Simulation summary

crystal & case & method & remark & result \\
\hline
bare (0001) face of ruthenium & reaction [C5H7O2]* + Ru(cymene)(chd) → [C5H7O2]Ru(cymene)* + chd (Ru(cymene)(chd) = (1,3-cyclohexadiene)(p-cymene)ruthenium) at a full inhibitor layer of acetylacetone (enol) (bound by Hacac → C5H7O2* + ½ H2; 2.5 per nm²), 1.57 nm² of surface per supercell & rev-vdW-DF2//r²SCAN+rVV10 & not checked against measurements; from a constrained structure, not a true saddle; the products lie above the transition state & transition-state energy (relative to the separated reactants) 1.70 eV \\
bare (110) face of tungsten & reaction [C2H3O2]* + Ru(EtCp)2 → EtCp* + [C2H3O2]Ru(EtCp)* (Ru(EtCp)2 = bis(ethylcyclopentadienyl)ruthenium) at a full inhibitor layer of acetic acid (bound by AcOH → C2H3O2* + ½ H2; 7.4 per nm²), less one molecule per cell,, 1.48 nm² of surface per supercell & r²SCAN+rVV10 & not checked against measurements; from a constrained structure, not a true saddle & transition-state energy (relative to the separated reactants) 6.33 eV; activation barrier (from the adsorbed state) 6.79 eV \\
amorphous Al$_{2}$O$_{3}$ surface bearing 7.2 OH groups per nm² & reaction Mo(MeCp)(CO)2(NO) → Mo(MeCp)(CO)(NO)* + CO (Mo(MeCp)(CO)2(NO) = dicarbonyl(methylcyclopentadienyl)(nitrosyl)molybdenum) at a full inhibitor layer of aniline (bound by aniline + OH* → C6H6N* + H2O; 4.5 per nm²), less one molecule per cell,, 1.11 nm² of surface per supercell & optB88-vdW//r²SCAN+rVV10 & not checked against measurements; a higher saddle may lie on the way; from a constrained structure, not a true saddle; one patch of a glass that a learned potential made; the constraint may raise the top; the slab has a lower form; the true top may be higher & transition-state energy (relative to the separated reactants) 2.91 eV; activation barrier (from the adsorbed state) 3.74 eV; shift of the transition-state energy by the inhibitor (inhibited less uninhibited surface, each at its best site) 2.88 eV \\
amorphous SiO2 with 4.1 OH per nm² & reaction Ru(tmm)(CO)3 → Ru(tmm)(CO)2* + CO (Ru(tmm)(CO)3 = tricarbonyl(trimethylenemethane)ruthenium) at a full inhibitor layer of CF3COOH (bound by CF3COOH + OH* → C2O2F3* + H2O; 3.4 per nm²), 1.45 nm² cell & ωB97M-V//r²SCAN+rVV10 & not checked against measurements; an unconfirmed saddle; one patch of a glass that a learned potential made; the slab has a lower form & transition-state energy (relative to the separated reactants) 1.38 eV; activation barrier (from the adsorbed state) 2.01 eV; shift of the transition-state energy by the inhibitor (inhibited less uninhibited surface, each at its best site) 0.55 eV \\
amorphous HfO2 with 6.7 OH per nm² & reaction O-H* + HfCl4 → O-HfCl3* + HCl at a full inhibitor layer of butanethiol (bound by BuSH + OH* → C4H9S* + H2O; 3.3 per nm²), 1.19 nm² cell & r²SCAN+rVV10 & not checked against measurements; from a constrained structure, not a true saddle; one patch of a glass that a learned potential made & transition-state energy (relative to the separated reactants) -0.76 eV; activation barrier (from the adsorbed state) 0.74 eV; shift of the transition-state energy by the inhibitor (inhibited less uninhibited surface, each at its best site) 0.88 eV \\
bare (110) face of molybdenum & reaction [C6H17N2Si]* + Mo(CO)6 → [C6H17N2Si]Mo(CO)5* + CO at a full inhibitor layer of bis(dimethylamino)dimethylsilane (bound by SiMe2(NMe2)2 → SiC6H17N2* + ½ H2; 2.0 per nm²), 1.54 nm² of surface per supercell & rev-vdW-DF2//r²SCAN+rVV10 & not checked against measurements; an unconfirmed saddle; other bonds change too & transition-state energy (relative to the separated reactants) 1.68 eV; activation barrier (from the adsorbed state) 2.11 eV \\
a-Si$_{3}$N$_{4}$ with an areal density of 4.3 per nm² for NH$_{2}$ and 4.3 per nm² for NH & reaction [C2H3O2]* + Hf(MeCp)2Me2 → Me* + [C2H3O2]Hf(MeCp)2Me (Hf(MeCp)2Me2 = dimethylbis(methylcyclopentadienyl)hafnium) at a full inhibitor layer of acetic acid (bound by AcOH + NH2* → C2H3O2* + NH3; 4.3 per nm²), less one molecule per cell,, 1.16 nm² of surface per supercell & optB88-vdW//r²SCAN+rVV10 & not checked against measurements; from a constrained structure, not a true saddle; its edge-sharing tetrahedra may be unusually reactive; one patch of a glass that a learned potential made; the slab has a lower form & transition-state energy (relative to the separated reactants) 0.54 eV \\